Computed values

| formula | space group | case | functional | remark | result |
|---|---|---|---|---|---|
| Cu₂O(100) surface bearing 5.6 bridging OH groups per nm², representing the native oxide of copper | - | reaction O-H* + HfI4 → O-HfI3* + HI, simulation cell cross-section 1.43 nm² | rev-vdW-DF2//r2SCAN+rVV10 | r2SCAN+rVV10 missed its lab check on barriers | ETS − E(separated reactants) -0.50 eV |
| clean a-Al₂O₃ | - | top Al atom (originally bonded to 3 O) carrying 2 CH3COO (the surface has 2 H on its O atoms), 1.11 nm^2 surface supercell | r2SCAN+rVV10 | one patch of a glass that a learned potential made | Al Bader charge 2.60 e; summed ligand Bader charge -1.77 e; outward displacement Δz of the aluminum atom 0.66 Å; shortest Al–surface bond length 1.77 Å; residual coordination number of the Al atom to the surface 3 |
| aqueous deprotonation reaction [Ag(C₆H₅N₃)(H₂O)₃]⁺ → [Ag(C₆H₄N₃)(H₂O)] + H⁺ + 2 H₂O | - | ligand, in any protonation state: benzotriazole | LC-ωPBE-D3(BJ)/SMD//B3LYP-D4 with no outer waters and a literature proton hydration energy | the same calculation in ωB97M-V/SMD missed its lab check; the method's mean absolute error on like measurements is 4.1 log units; a structure keeps a stray imaginary mode | negative base-10 logarithm of the acid dissociation constant at 25 °C 2.2 |
| AlN | - | Ge on the Al site, spin-polarized, total moment 0 μB at charge state +1 and 1 μB at charge state 0 | DD-r2SCAN | one charge is never the lowest (negative U); such values missed their lab check | reorganization energy in charge state +1, from the optimized geometry of charge state 0 1.67 eV; Huang–Rhys factor in charge state +1, starting from the geometry of charge state 0 33; effective vibrational energy ħΩ of the charge +1 state along the +1/0 configuration coordinate 47 meV; effective vibrational energy ħΩ of the charge 0 state along the +1/0 configuration coordinate 44 meV; 0 K emission peak width (FWHM) for capture of a VBM hole by the 0 charge state 0.69 eV |
| gas-phase dissociative electron attachment e⁻ + Sc(OMe)3 → Sc(OMe)2⁻ + OCH3 | - | - | PBE0-D3(BJ)//ωB97X-D3(BJ) | not checked against measurements | reaction threshold energy from thermochemistry at 0 K 4.08 eV |
| amorphous phase of In-Ga-Zn-O with 5:1:3 cation stoichiometry | - | O atom (bonded to 2 In and 1 Ga; to 2 In, 1 Ga and 1 Zn without the defect; 1.57 Å from the defect) at interstitial H (charge +1; as a hydroxyl; nearest metals Zn at 2.2 Å, Ga at 2.5 Å, In at 2.7 Å, In at 2.7 Å and In at 2.7 Å) | r2SCAN | not checked against measurements; a learned potential made the glass; the structure isn't a minimum in HSE06; without the cell's charged background, about 0.2 eV higher per unit of positive charge; with the core hole its sign may differ | initial-state O 1s core-level shift (CLS) from the mean O binding energy in the defect-free film 0.47 eV; O 1s BE shift (initial state only, same atom, defective minus pristine) 0.29 eV |
| Al₂Cu | I4/mcm, #140 | Ga on the Al site | LAK + defect scattering theory | not checked against measurements | Tr(Δρ0)/(3c) (c → 0) 0.328 μΩ cm per at.% |
| Al₃Ta | I4/mmm, #139 | Al self-interstitial, tetragonal D0_22-ordered, space group I4/mmm (No. 139) | RPBE + transition-state theory with r2SCAN vibrations | the same calculation in r2SCAN missed its lab check on diffusion in compounds | log10 Dd ∥ c (defect diffusivity in cm²/s, T = 300 °C) -14.9 |